Simulation summary

Q: What does optB88-vdW//r²SCAN+rVV10 give for the reaction [C2H4S2]H* + Ru(EtCp)2 → [C2H4S2]Ru(EtCp)* + EtCpH (Ru(EtCp)2 = bis(ethylcyclopentadienyl)ruthenium) at a full inhibitor layer of 1,2-ethanedithiol (bound by ethanedithiol → C2H5S2* + ½ H2; 6.1 per nm²), less one molecule per cell, on bare Cu(111) (1.48 nm² cell) (remark: not checked against measurements; a higher saddle may lie on the way; an unconfirmed saddle; the reference layer relaxed to a lower form)?
A: The TS energy relative to separated reactants is 0.24 eV and the ΔE‡ (from the adsorbed state) is 1.29 eV.

Task: estimate the transition-state theory on r²SCAN+rVV10 result for the reaction C4H9S* + H2 → BuSH + H* at a full inhibitor layer of butanethiol (bound by BuSH → C4H9S* + ½ H2; 6.1 per nm²) on bare W(110) slab (1.48 nm² periodic slab, gas held at 10 Pa) (remark: this method missed its lab check on layers' densities and losses; a higher saddle may lie on the way; a lower path may exist; the loss may only thin the layer).
Answer: log10 of the net rate per site in s⁻¹ at 150 °C, ignoring competing reactions -20.8, log10 of the net rate per site in s⁻¹ at 250 °C, ignoring competing reactions -13.3, log10 of the net rate per site in s⁻¹ at 350 °C, ignoring competing reactions -9.1 and log10 of the net rate per site in s⁻¹ at 450 °C, ignoring competing reactions -6.7

Task: estimate the optB88-vdW//r²SCAN+rVV10 result for the reaction [C2H3O2]* + CoCp2 → C5H5* + [C2H3O2]Co(C5H5)* (CoCp2 = bis(cyclopentadienyl)cobalt) at a full inhibitor layer of acetic acid (bound by AcOH → C2H3O2* + ½ H2; 6.8 per nm²), less one molecule per cell, on bare Co(0001) slab (1.47 nm² supercell) (remark: not checked against measurements; an unconfirmed saddle).
Answer: TS energy relative to separated reactants 0.91 eV

Q: What does r²SCAN+rVV10 give for the reaction O-H* + Mo(MeCp)(CO)2(NO) → O-Mo(CO)2(NO)* + MeCpH (Mo(MeCp)(CO)2(NO) = dicarbonyl(methylcyclopentadienyl)(nitrosyl)molybdenum) at a full inhibitor layer of (dimethylamino)trimethylsilane (bound by SiMe3(NMe2) + H* → SiC3H9* + C2H7N; 2.8 per nm²), less one molecule per cell, on a-SiO2 with an OH site density of 4.1 sites/nm² (1.45 nm² supercell) (remark: not checked against measurements; from a constrained structure, not a true saddle; one patch of a glass that a learned potential made; the slab has a lower form)?
A: The TS energy relative to separated reactants is 0.49 eV, the ΔE‡ (from the adsorbed state) is 1.21 eV and the inhibitor-induced shift in transition-state energy (inhibited minus uninhibited surface, each at its best site) is -0.13 eV.

Task: estimate the transition-state theory on r²SCAN+rVV10 result for MoCl5 adsorbed on a full inhibitor layer of pyridine (bound by pyridine → C5H4N* + H*; 2.0 per nm²), less one molecule per cell, on native oxide of molybdenum, modeled as amorphous MoO3 with 4.1 OH per nm² (1.46 nm² supercell) (remark: not checked against measurements; its electronic state is in doubt; one patch of a glass that a learned potential made; with estimated vibrations).
Answer: Arrhenius activation energy of molecular desorption at 400 °C 1.86 eV, log10 A (s⁻¹), molecular desorption, 400 °C 17.8, log10[k_des,mol (s⁻¹)] at 250 °C -0.1, log10[k_des,mol (s⁻¹)] at 400 °C 3.9 and log10[k_des,mol (s⁻¹)] at 550 °C 6.4

Task: estimate the HSE06-D3(BJ)//r²SCAN+rVV10 result for tetraisopropoxohafnium adsorbed on H-passivated Si(100)-2×1 with each dimer atom bonded to one H (2.36 nm² supercell) (remark: not checked against measurements).
Answer: adsorption energy for molecular (undissociated) adsorption, negative if favourable -0.94 eV

Q: What does transition-state theory on HSE06-D3(BJ)//r²SCAN+rVV10 give for the reaction [CHO2]* + HfCl4 → Cl* + [CHO2]HfCl3* at a full inhibitor layer of HCOOH (bound by HCOOH + OH* → CHO2* + H2O; 6.7 per nm²) on amorphous HfO2 with 6.7 OH per nm² (1.19 nm² cell, gas at 10 Pa) (remark: not checked against measurements; from a constrained structure, not a true saddle; no saddle was found; one patch of a glass that a learned potential made; with estimated vibrations)?
A: The log10 of the one-way (forward) rate per site in s⁻¹ at 250 °C, with no reverse reaction is 4.0.

Task: estimate the transition-state theory on rev-vdW-DF2//r²SCAN+rVV10 result for trihydrido(trimethylamine)aluminium adsorbed on a full inhibitor layer of (dimethylamino)trimethylsilane (bound by SiMe3(NMe2) → SiC5H14N* + ½ H2; 1.9 per nm²), less one molecule per cell, on bare Ru(0001) slab (1.57 nm² supercell) (remark: not checked against measurements; with estimated vibrations).
Answer: Arrhenius activation energy of molecular desorption at 250 °C 3.37 eV, log10[k_des,mol (s⁻¹)] at 150 °C -23.2, log10[k_des,mol (s⁻¹)] at 250 °C -15.5 and log10[k_des,mol (s⁻¹)] at 350 °C -10.3

Q: What does transition-state theory on r²SCAN+rVV10 (no better than guessing on published processes) give for the initial uptake of tetrakis(dimethylamido)hafnium with no inhibitor on Si0.5Ge0.5(100), with OH on each dimer's Si and H on its Ge, on alternate sides of the row versus amorphous HfO2 with 6.7 OH per nm² (10 Pa precursor partial pressure) (remark: this method missed its lab check on sticking probabilities; first steps on ideal surfaces, not a film's selectivity; one patch of a glass that a learned potential made; this approach missed its lab check on selectivity; uptake on hydroxylated SiGe may be too high)?
A: The log10 of the adsorption rate ratio hydroxylated SiGe/HfO2 at 150 °C is 0.0, the log10 of the adsorption rate ratio hydroxylated SiGe/HfO2 at 250 °C is 0.0 and the log10 of the adsorption rate ratio hydroxylated SiGe/HfO2 at 350 °C is 0.0.

Q: What does ωB97M-V//r²SCAN+rVV10 give for the reaction N-H* + Ru(C6H6)(chd) → N-Ru(C6H6)(chd·H)* (Ru(C6H6)(chd) = (benzene)(1,3-cyclohexadiene)ruthenium) on β-Si3N4(0001) with 6.0 OH and 6.0 NH per nm² (1.50 nm² cell) (remark: not checked against measurements; other bonds change too; the path runs on past a lower product; the slab has a lower form)?
A: The reaction energy from the separated reactants to the adsorbed products is 1.97 eV.

Task: estimate the r²SCAN+rVV10 result for tricarbonyl(2,3-dimethylbutadiene)ruthenium adsorbed on bare (010) surface plane of NiSi (Pnma indexing, shortest cell edge along b) (1.13 nm² supercell) (remark: a lower, reacted state exists; includes a rearrangement of the surface; the slab has a lower form).
Answer: Δμ_z of the cell on adsorption, with z along the outward normal and positive meaning positive end outward 0.51 e Å, adsorption-induced work function change -0.79 eV, ZPE correction to E_ads 0.02 eV and entropy change upon adsorption within the harmonic approximation, T = 250 °C, p = 1 bar -263 J/(mol K)

Task: estimate the r²SCAN+rVV10 result for H2 adsorbed on wurtzite CoO(0001) with 5.7 bridging OH per nm² (a model of cobalt's native oxide), carrying the product of O-H* + Mo(NMe2)4 → O-Mo(NMe2)3* + HNMe2 (1.40 nm² supercell) (remark: the precursor's own reaction is doubtful; the reference surface relaxed to a lower form).
Answer: shortest adsorbate–surface H–O distance (H of the adsorbate, O of the surface) 2.47 Å and Bader net charge of the adsorbate -0.01 e

Task: estimate the transition-state theory on optB88-vdW//r²SCAN+rVV10 result for the reaction O-H* + MoCl5 → O-MoCl4* + HCl at a full inhibitor layer of 1,2-ethanedithiol (bound by ethanedithiol + OH* → C2H5S2* + H2O; 2.7 per nm²) on a-Al2O3 with an OH site density of 7.2 sites/nm² (1.11 nm² periodic slab, gas held at 10 Pa) (remark: not checked against measurements; an unconfirmed saddle; one patch of a glass that a learned potential made; the separated products may be too high; the slab has a lower form; with estimated vibrations).
Answer: log10 of the net rate per site in s⁻¹ at 250 °C, ignoring competing reactions -5.8, log10 of the net rate per site in s⁻¹ at 400 °C, ignoring competing reactions -5.0 and log10 of the net rate per site in s⁻¹ at 550 °C, ignoring competing reactions -4.5

Q: What does r²SCAN+rVV10 give for the reaction C6H9* + H2O → hexyne + OH* at a full inhibitor layer of 3-hexyne (bound by hexyne → C6H9* + ½ H2; 3.0 per nm²) on bare Pt(111) slab (1.67 nm² supercell) (remark: this method missed its lab check on layers' densities and losses)?
A: The ΔE‡ (from the adsorbed state) is 1.73 eV, the TS energy relative to separated reactants is 1.43 eV, the reaction energy from the separated reactants to the adsorbed products is 0.46 eV, the net reaction energy with reactants and products at infinite separation is 2.62 eV and the gaseous product desorption energy is 2.16 eV.

Q: What does transition-state theory on rev-vdW-DF2//r²SCAN+rVV10 give for Mo(CO)6 adsorbed on a full inhibitor layer of diethyl sulfide (bound by Et2S → C2H5S* + C2H5*; 2.2 per nm²), less one molecule per cell, on bare TiN(100) slab (1.78 nm² supercell) (remark: not checked against measurements; the inhibitors move aside, over an unknown barrier; with estimated vibrations)?
A: The Arrhenius activation energy of molecular desorption at 250 °C is 0.78 eV, the log10[k_des,mol (s⁻¹)] at 150 °C is 9.5, the log10[k_des,mol (s⁻¹)] at 250 °C is 11.3 and the log10[k_des,mol (s⁻¹)] at 350 °C is 12.5.

Task: estimate the ωB97M-V//r²SCAN+rVV10 result for the reaction Ge-H* + SiCl4 → Ge-SiCl3* + HCl on Ge(100)-(2×1), with one H on each dimer atom (1.28 nm² cell) (remark: not checked against measurements).
Answer: reaction energy from the separated reactants to the adsorbed products 0.04 eV, net reaction energy with reactants and products at infinite separation 0.22 eV and gaseous product desorption energy 0.18 eV